Computed values

crystal  symmetry  functional  result
monoclinic barium indium zirconium fluoride (BaIn<sub>2</sub>ZrF<sub>8</sub>)  P2/m  r²SCAN + spin-orbit coupling  spin splitting of the valence band 0.00 meV; linear-in-k valence-band spin-splitting parameter 0.00 eV Å; conduction-electron spin splitting 0.00 meV; k-linear conduction-band spin-splitting coefficient 0.00 eV Å
monoclinic Cs<sub>4</sub>As<sub>2</sub>O<sub>7</sub>  C2  r²SCAN + spin-orbit coupling  spin splitting of the valence band 2 meV; conduction-electron spin splitting 0.00 meV
orthorhombic Rb<sub>2</sub>P<sub>2</sub>S<sub>6</sub>  Immm  r²SCAN + spin-orbit coupling  spin splitting of the valence band 0.00 meV; linear-in-k valence-band spin-splitting parameter 0.00 eV Å; conduction-electron spin splitting 0.00 meV; k-linear conduction-band spin-splitting coefficient 0.00 eV Å
triclinic Ca<sub>2</sub>Sb<sub>2</sub>O<sub>6</sub>(O<sub>2</sub>)  P-1  r²SCAN + spin-orbit coupling  spin splitting of the valence band 0.00 meV; linear-in-k valence-band spin-splitting parameter 0.00 eV Å; conduction-electron spin splitting 0.00 meV; k-linear conduction-band spin-splitting coefficient 0.00 eV Å
monoclinic C<sub>9</sub>H<sub>10</sub>F<sub>6</sub>O<sub>5</sub>  P2<sub>1</sub>  r²SCAN + spin-orbit coupling  spin splitting of the valence band 0.00 meV; conduction-electron spin splitting 1 meV
β1-F₆K₂Th  -  r²SCAN + spin-orbit coupling  spin splitting of the valence band 29 meV; conduction-electron spin splitting 0.00 meV
triclinic C<sub>12</sub>H<sub>32</sub>Se<sub>2</sub>Si<sub>4</sub>  P-1  r²SCAN + spin-orbit coupling  spin splitting of the valence band 0.00 meV; linear-in-k valence-band spin-splitting parameter 0.00 eV Å; conduction-electron spin splitting 0.00 meV; k-linear conduction-band spin-splitting coefficient 0.00 eV Å
C8H14ClN3O4S  P21  r²SCAN + spin-orbit coupling  spin splitting of the valence band 0.00 meV; conduction-electron spin splitting 0.00 meV